According to r²SCAN, the (100) surface plane of CaNbIr$_2$Al (I$\bar{4}$m2) (6.2 Å slab) has a surface energy of 1.67 J/m^2.
According to PET-OMat-S (machine-learned potential), the (100) surface plane of Pd$_5$Au$_7$ (C2/m) (6.4 Å slab) has a surface energy of 1.17 J/m^2.